First-principles data

r2SCAN run on chalcopyrite AgInSe2 (space group I-42d), Ti_In, 1 out of 8 finished: substitution energy E_sub = -0.8 eV
r2SCAN+SOC run on La2TiRh4Si3 (space group C222), Pb_Si (4-fold site), 1 out of 9 finished: DOS within ~0.4 eV of EF = 0.644 states/eV per atom
PBEsol run on (110) rock-salt NdN surface, 3.5 Å thick film (remark: doubtful) finished: work function = 1.7 eV
MS0 run on Sn2Se3 (space group P-3m1) (remark: doubtful: it includes the strain energy of another functional's geometry) finished: formation enthalpy = -0.3 eV per atom
r2SCAN run on Ti6Ni7Al16 (space group Fm-3m), Co substituting for Ni (site 1 of 2), 1 in 7 finished: a = 11.72 Å, average distance from the dopant site to its 8 nearest neighbors = 2.398 Å, volumetric strain based on volume per atom = -0.356 %
r2SCAN run on LaVO3, film, in (100) orientation,, around 8 angstroms thick, outermost oxygen swapped out for selenium finished: calculated band gap Eg = 0.4 eV
r2SCAN+D3(BJ)-ATM run on CuTa2O6 (space group P-1) (remark: not the ground state) finished: maximum local spin moment = 0.704 μB
r2SCAN run on Mg3Ge2 (space group P43212) finished: DOS within ~0.4 eV of EF = 0.262 states/eV per atom